Computed values

H-capped (001) face of silicon with 2×1 periodicity, band of the bend of H bonded to Ge and Si (the higher in wavenumber of 2 such; one mode per cell) at the reacting site after the step H* + H* → H2(g) (with both atoms from the first of two neighbouring top atoms that aren't dimerised (SiH-H and GeH-H); each site atom also has an outer H), 2.4 nm² per periodic cell by r2SCAN+rVV10 (remark: the product may have lower forms) -> share of the named motion in the band 75 %
(101) surface of α-cristobalite SiO<sub>2</sub> with 4.9 Q³ silanols/nm², band of the bend of OH bonded to Hf and Si (the lower in wavenumber of 2 such; one mode per cell) at the reacting site before the step Hf-O-H* + SiCl4 → Hf-O-SiCl3* + HCl (earlier: HfCl4 binds at O-H and loses Cl as HCl, then H2O replaces the grafted group's Cl with OH, releasing HCl (three times)), 1.6 nm² per periodic cell by r2SCAN+rVV10 (remark: less sure, as it couples to atoms that were held) -> share of the named motion in the band 61 %
AlN(10-10), with one NH2 on each top Al and one H on each top N, band of the torsion of CH3 bonded to N (mixed with the torsion of CH3 bonded to C; one mode per cell) at the reacting site after the step N-H* + Hf(NEtMe)4 → N-Hf(NEtMe)3* + HNEtMe, 0.9 nm² cell by r2SCAN+rVV10 (remark: noisy force constants; the product may have lower forms; less sure, as it couples to atoms that were held) -> share of the named motion in the band 44 %
amorphous HfO<sub>2</sub> slab bearing 6.7 F atoms per nm² of surface, band of the skeletal bend at Hf bonded to five F and O (mixed with the skeletal bend at Hf bonded to two F and four O; 2 modes per cell), 1.2 nm² per periodic cell by r2SCAN+rVV10 (remark: one small patch, and a learned potential made the glass; less sure, as it couples to atoms that were held) -> share of the named motion in the band 42 %